Computed values

diniobium nitride (P-31m), point defect Ga_N, lowest of the nonequivalent sites, elemental-reference or zero-vacancy-energy bounds for the rich limits, equilibrium with other compounds disregarded by PBEsol on r²SCAN geometries (remark: not checked against measurements) → Ga impurity formation energy in the Nb-rich limit, referenced to bulk Ga 2.96 eV, Ga impurity formation energy in the N-rich limit, referenced to bulk Ga 6.18 eV